Calculated properties

AgErTe2 (P-421m) by DFT-HSE06 (remark: 4f levels left out) -> calculated E_gap 1.4 eV
V7SnSr16O32 (P-1) by r²SCAN+U -> mass per unit volume 5.27 g/cm3, energy above the lowest-energy combination of other phases 12 meV atom⁻¹